Computed values

oxygen vacancy complexed with nitrogen in the vicinity of the interface of amorphous Al₂O₃ with bixbyite-type In₂O₃(001), at a depth of 2.4 Å from interface 1 in bixbyite In₂O₃ / HSE (remark: one site in one model; a metastable level; includes a wider rearrangement of the stack; this method missed its lab check) / ε(+2/+1) relative to the valence band maximum of bixbyite In₂O₃: 1.75 eV